First-principles data

* CH2 precursor or reactant on a fluorinated α-Al2O3(0001) surface with 15.3 bridging fluorine atoms per nm², coverage 0.73 per nm², reacted: CH2F (with F from the surface, on Al): r2SCAN+rVV10 (remark: not checked against measurements; other products may be lower) reactive adsorption energy from the gas (negative if exothermic) -0.34 eV
* bare TiN(100) surface, reaction Ru(tmm)(CO)3 → Ru(tmm)(CO)2* + CO* (Ru(tmm)(CO)3 = tricarbonyl(trimethylenemethane)ruthenium) at a full inhibitor layer of pivalic acid (bound by tBuCOOH → C5H9O2* + ½ H2; 3.9 per nm²), supercell area of 1.78 nm²: r2SCAN+rVV10 (remark: not checked against measurements; from a constrained structure, not a true saddle; its electronic state is in doubt; the reference layer relaxed to a lower form) activation barrier (from the adsorbed state) 5.83 eV
* reaction AlH2(OH2)⁺(g) → AlH2⁺(g) + H2O(g): ωB97M-V//ωB97X-D3(BJ) (remark: not checked against measurements) dissociation energy at 0 K 2.10 eV
* the gas-phase reaction W(vinyl)Cl5 → WCl5 + vinyl: a collision-limit estimate on ωB97M(2)//PBE0-D3(BJ) (remark: not checked against measurements; spin-orbit coupling is treated only roughly) log10 of an upper bound on the high-pressure rate constant in s⁻¹ (200 °C) 3.3, log10 of an upper bound on the high-pressure rate constant in s⁻¹ (300 °C) 6.0, log10 of an upper bound on the high-pressure rate constant in s⁻¹ (400 °C) 7.9
* substrate-free ZrO2 film with a thickness of 8 cation layers, cut parallel to the (001) plane of the polar Pca21 crystal, polar axis along c, 2 H2O adsorbed on each surface and 1 H⁺ transferred from the positive to the negative surface per 27 Å² cell: r2SCAN+rVV10 (remark: not checked against measurements) mean bond length in cation layer 1 (counted from the polarization's positive face) 2.147 Å, mean bond length in cation layer 2 (counted from the polarization's positive face) 2.150 Å, mean bond length in cation layer 3 (counted from the polarization's positive face) 2.149 Å, mean bond length in cation layer 4 (counted from the polarization's positive face) 2.149 Å, mean bond length in cation layer 5 (counted from the polarization's positive face) 2.148 Å, mean bond length in cation layer 6 (counted from the polarization's positive face) 2.147 Å
* polar orthorhombic (Pca21) Hf0.5Zr0.5O2 with Er on 18.8% of the cation sites and compensating vacancies on 4.69% of the O sites, stress-free, one quasi-random Hf13Zr13Er6O61 cell, single domain, axis 1 the long one and 3 along the polarization as counted from fluorite: HSE (remark: not checked against measurements; the polar phase is strongly distorted; a more distorted form of the stress-free polar phase is lower) piezoelectric constant d31 0.0 pm/V, piezoelectric constant d32 -1.6 pm/V, piezoelectric constant d15 1.3 pm/V, piezoelectric constant d24 9.3 pm/V
* clean Mo(110), Hf atom (bonded to 4 I, and to 4 Mo of the surface) of intact adsorbed HfI4, surface coverage 0.89 nm⁻²: RPBE ΔSCF on r2SCAN+rVV10 geometries (remark: its lab check passed, but had no case like this; partly dissociated, with a bond stretched by over 18%; its calibration, in a metal, may not carry over; less sure for a transition metal in a compound) core-level Hf 4f7/2 binding energy (from the Fermi level, calibrated to one measured line) 15.04 eV
* amorphous multicomponent oxide with In, Ga and Zn cations in a mole ratio of 5:1:3, random atom, without defects: r2SCAN ΔSCF (remark: not checked against measurements; a learned potential made the glass) core-level In 3d binding-energy shift (relative to its element's mean in the defect-free film, highest of 8 sites) 0.41 eV, scatter (1σ) of the core-level In 3d binding-energy shift (over 8 sites) 0.21 eV, core-level O 1s binding-energy shift (relative to its element's mean in the defect-free film, mean over 32 sites) -0.06 eV, core-level O 1s binding-energy shift (relative to its element's mean in the defect-free film, lowest of 32 sites) -0.88 eV, core-level O 1s binding-energy shift (relative to its element's mean in the defect-free film, highest of 32 sites) 0.82 eV, scatter (1σ) of the core-level O 1s binding-energy shift (over 32 sites) 0.38 eV
* Ti adatom on free-standing 1H-MoTe2 monolayer with a Mo monovacancy: HSE06+rVV10 on r2SCAN+rVV10 geometries (remark: the same calculation in r2SCAN+rVV10 missed its lab check) binding energy (at its deepest site, against the free atom, positive if bound) 9.32 eV, energy relative to an adatom on the pristine sheet (at its deepest site) -7.49 eV
* bare C54-TiSi2(001), surface Ti atom (bonded to 6 Si, and to O and C of the adsorbate; 0.1 Å above the adsorbate-free surface's top heavy atom) beside intact adsorbed CO, coverage 0.64 per nm²: PBEsol ΔSCF on r2SCAN+rVV10 geometries (remark: its lab check passed, but had no case like this; the thin slab distorts; the surface is metastable, as it has a lower form; its calibration, in a metal, may not carry over) core-level Ti 2p3/2 binding energy (from the Fermi level, calibrated to one measured line) 454.05 eV
* an adlayer of SiH3 on Si-terminated NbSi2(10-12), 1.53 nm² cell: rev-vdW-DF2 work function (5.2 per nm²) 4.49 eV, mean Bader charge per adsorbate (5.2 per nm²) -0.19 e, work function (6.5 per nm²) 4.66 eV, mean Bader charge per adsorbate (6.5 per nm²) -0.13 e, work function (7.8 per nm²) 4.64 eV, mean Bader charge per adsorbate (7.8 per nm²) -0.16 e
* reaction Ru(acac)* → Ru(CH3C(O)CHC(CH2)O)* + H* on Ru(10-15), acac: acetylacetonate: optB88-vdW//rev-vdW-DF2 (remark: the same calculation in rev-vdW-DF2 missed its lab check) activation barrier from the adsorbed reactant 0.47 eV
* monoclinic HfO2 (P21/c, no. 14), vanadium atom occupying a Hf lattice site, spin magnetic moments of 2 and 3 μB in charge states -1 and -2, respectively: HISS + one-dimensional multiphonon theory with HSE06 coupling (remark: other routes probably dominate; such values missed their lab check badly, and real capture can be far faster) direct multiphonon capture cross-section at 300 K (electron capture at charge -1) 1e-18 cm²
* hexagonal Laves phase ReBe2: r2SCAN with spin–orbit coupling (remark: not checked against measurements) electron-phonon coupling constant λ 0.467, transport electron-phonon coupling constant λ_tr (along a) 0.466, transport electron-phonon coupling constant λ_tr (along c) 0.477, logarithmic average phonon energy ω_log 25.2 meV
* a Ga dangling bond (backed by three N) near the interface of SiO2 on the polar faces of GaN, 0.7 Å into the GaN from interface 1, the Ga face, (0001), of GaN against SiO2, total charge 0, reaction: Ga-H → bare Ga + H on a nearby anion: r²SCAN (remark: one path at one site in one model; the end is hardly a minimum; not checked against measurements) reverse barrier 0.02 eV, reaction energy (final less initial state) 1.67 eV
* w-GaN with a 180° domain wall on (10-10), m-plane IDB*, -3% basal-plane biaxial strain: HSE06 on r2SCAN+rVV10 geometries (remark: not checked against measurements) wall energy 365.1 mJ/m², barrier for the whole wall to move one step 713.7 mJ/m²